DFT results

Compound	Space group	Theory	Calculated excess of the least direct gap over the band gap by DD-RSH-CAM [eV]
B₂AsP	No. 122	DD-RSH-CAM with spin-orbit coupling	0.19